Simulation summary

DFT (r2SCAN) gives Ru₃IrO₈ (Immm, No. 71) a shear modulus of elasticity of 107.7 GPa and a Young's modulus E of 285 GPa. DFT (r2SCAN) predicts that Dy₂MoO₅ (C2/m, No. 12) has a shear modulus of elasticity of 74 GPa and a Young's modulus E of 195 GPa.